Ti5Sn3 (space group P63/mcm), Au substituting for Sn, 1 in 12 by MACE-MPA-0 (machine-learned potential) -> substitution energy 0.37 eV
Cl6KMgSb (space group #149) by OFR2 -> mean electron mass 1.31 electron masses
ordered Mg2PdGa0.5Al0.5 (space group #187), gold dopant on a palladium site (AuPd) (next to 3 Al and 8 Mg), on 1 of 8 sublattice sites by r2SCAN+SOC (remark: doubtful) -> density of states within about 0.4 eV of the Fermi level 0.237 states/eV per atom
monoclinic O4WZn, silicon dopant on a tungsten site (SiW), on 1 of 4 sublattice sites by r2SCAN -> computed widest gap near the Fermi level 2.065 eV, computed gap between filled and empty levels 0.877 eV
AlCu5Ni6 (space group #71) by HSE06 -> density of states within about 0.4 eV of the Fermi level 0.444 states/eV per atom
Co3Fe3Ni (space group #42) by r2SCAN -> density of states within about 0.4 eV of the Fermi level 0.620 states/eV per atom, spin polarisation near the Fermi level -57.60 %, largest spin moment on one atom 2.909 μB
Br2Cl4Cs2Ir (space group #139), antimony dopant on an iridium site (SbIr), on 1 of 4 sublattice sites by r2SCAN -> lattice constant a 7.571 Å, lattice constant c 10.08 Å, mean distance from the doped site to its 6 nearest neighbours 2.465 Å, change in volume per atom 1.747 %
CaAu2Al (space group Pnma) by PBEsol -> density of states within about 0.4 eV of the Fermi level 0.353 states/eV per atom, shear modulus (Hill average) 31.72 GPa, Young's modulus (Hill average) 84.20 GPa, Poisson's ratio (Hill average) 0.327, longitudinal speed of sound in a polycrystal 3.584 km/s, transverse speed of sound in a polycrystal 1.816 km/s
AuP4Sn5 (space group #139), (100) surface, 7.8 Å slab by rev-vdW-DF2 (remark: doubtful: it includes the strain energy of another functional's geometry) -> surface energy 0.59 J/m²
IrPd7 (space group Fm-3m), neutral Ir vacancy, 32-atom cell by MS-B86bl -> density of states within about 0.4 eV of the Fermi level 1.606 states/eV per atom
AlPd4Sr2Zn3 (space group #115), indium dopant on an aluminum site (InAl), on 1 of 4 sublattice sites by r2SCAN -> lattice constant a 4.339 Å, lattice constant c 10.55 Å, mean distance from the doped site to its 4 nearest neighbours 2.695 Å, change in volume per atom 0.971 %
Fe4Co2PtNi (space group P4/mmm), neutral H interstitial, 32-atom cell, from the pure elements by PBEsol -> defect formation energy -0.05 eV
scheelite-type ScVO4 (space group I41/a), (001) surface, 13.2 Å film by LDA -> electron affinity 5.66 eV
Cu3Sn (space group #194), manganese dopant on a copper site (MnCu), on 1 of 18 sublattice sites by r2SCAN+rVV10 -> density of states within about 0.4 eV of the Fermi level 0.281 states/eV per atom, spin polarisation near the Fermi level -3.89 %, net spin moment of the cell 3.948 μB, largest spin moment on one atom 3.917 μB
CrCs2F6 (space group #225) by BLYP -> largest spin moment on one atom 1.881 μB
GeNi3PtSi3 (space group #146) by vdW-DF-cx -> density of states within about 0.4 eV of the Fermi level 0.401 states/eV per atom